Simulation summary

formula	symmetry	system	measured	method	remark	calculated band gap [eV]
YCuHf2N4	Cmcm, orthorhombic	-	-	vdW-DF-cx	-	0.31
Nb2AgF12	P-1	-	-	HSE06+D3(BJ)	-	0.00
Ge3SeTe2	P3m1	(11-20) surface, 8.2 Å film	-	BEEF-vdW	-	0.81
Sc3Ru2Ga	P4/mmm, tetragonal	-	-	HISS	-	0.00
Sc2NO(010) surface	C2/c, monoclinic	12.5 Å thick	-	r2SCAN	-	0.00
TiVCoAl	F-43m	-	-	HSE06	doubtful	0.70
Sr2Ag2In(010) surface	C2/c, monoclinic	6.1 Å thick	-	HSE06	-	0.00
HfMoGe(100) surface	Pnma, orthorhombic	3.5 Å thick	-	r2SCAN	-	0.00
Ru6Pt(10-11) surface	R-3m, rhombohedral	9.3 Å thick	-	HSE06	-	0.00
EuI2	P21/c	(001) surface, 7.7 Å film	-	HISS	-	4.01
AlBN2(100) surface	P-4m2, tetragonal	7.0 Å thick	-	HSE06	-	3.49
Ti2Pt3Zn2	R-3m	(10-11) surface, 11.2 Å film	-	HSE06	-	0.00
BaCaAs2	P-6m2, hexagonal	-	-	r2SCAN	-	0.21
Ta8Zn	-	(110)-oriented film, with a thickness of about 14 Å	-	HISS	-	0.00
ZrTiFe2(110) surface	P4/mmm, tetragonal	6.4 Å thick	-	PBEsol	-	0.00
ScPtPdZn(100) surface	I-4m2, tetragonal	4.1 Å thick	-	r2SCAN	-	0.00
Ca3Sc2HfAs6	C2/m	-	-	HSE06	-	0.00
RbScS2	-	(11-20)-oriented film, around 10 angstroms thick, outermost rubidium swapped out for potassium	-	HISS	-	3.17
PbCO2Cl(110) surface	C2/m, monoclinic	4.1 Å thick	-	r2SCAN	-	3.57
Ta5W2	R-3m, rhombohedral	-	-	HSE06	-	0.00
WMoPt4	P4/mmm	(110) surface, 5.8 Å film	-	HISS+SOC	-	0.00
SrSe3	P-421m, tetragonal	-	-	r2SCAN+rVV10	-	1.38
anti-CdCl2-type Cs2O(11-20) surface	R-3m, rhombohedral	6.2 Å thick	bulk Cs2O (R-3m): band gap = 2.0 eV	PBE0@PBE	-	2.74
HfAsP(100) surface	P4/nmm, tetragonal	7.2 Å thick	-	HSE06	-	0.00
Nb11W(001) surface	Immm, orthorhombic	14.7 Å thick	-	vdW-DF3-opt1	-	0.00
FePdSb4	P21/c	(001) surface, 12.8 Å film	-	HSE06	-	0.00
Ba2PdGa2	-	(001)-oriented film, thickness: approx. 11 Å, indexing: ordered cell	-	MVS	-	0.00
LuSc5Hf2N8	Immm, orthorhombic	-	-	PBEsol	-	0.00
Ta2SnO6(110) surface	C2/m, monoclinic	10.6 Å thick	-	HSE06	-	3.83
Ba2SnPb3Te6	Cm, monoclinic	-	-	HSE06	-	1.59
Zr2InAl(100) surface	I-4m2, tetragonal	8.3 Å thick	-	HSE06	-	0.00
Au2Ag8Zn	C2/m	(001) surface, 12.3 Å film	-	GAM	-	0.00